Computed values

RuBe3 in I4/mmm; r²SCAN; net moment 0.0 μB/atom
B25C6N25 in Pm; rev-vdW-DF2; net moment 0.0 μB/atom
PdPtBe2 in P4/mmm; r²SCAN; net moment 0.0 μB/atom
CsCaWReO8 in P3m1; r²SCAN; net moment 0.0 μB/atom
K6Na2BaPdSc4O12 in P-1; r²SCAN; net moment 0.0 μB/atom
KHf2V3O12 in R-3c; r2SCAN+U; net moment 0.0 μB/atom
Ti2Al2N in P-3m1; r2SCAN+D4; net moment 0.0 μB/atom
WOs3B8 in P63/mmc; r²SCAN; net moment 0.0 μB/atom
SrIn2SnO6 in R3; HSE; net moment 0.0 μB/atom
RuTa2O6 in P42/mnm; r²SCAN; net moment 0.0 μB/atom
MnVSiO4 in Imma; r2SCAN+U; net moment 0.0 μB/atom
ScMgCuAu in F-43m; GGA-PBEsol; net moment 0.0 μB/atom